r²SCAN run on LuScMn2Ru2Si2Ge2 (P2), 2 + 2 superlattice finished: avg. distance from Si to its 5 NNs = 2.398 Å, avg. distance from Ge to its 5 NNs = 2.427 Å